DFT results

DFT (r2SCAN) predicts that an O vacancy in amorphous Ga-Zn oxide (Ga:Zn = 2:1) (168-atom sample no. 2) (remark: a learned potential made the glass; not checked against measurements) has an arithmetic mean of the locally relaxed energies at all O sites, relative to the lowest-energy form found, at charge +2 of 1.98 eV and a SD of the energy distribution over all O sites, charge +2, each site only locally relaxed of 0.85 eV.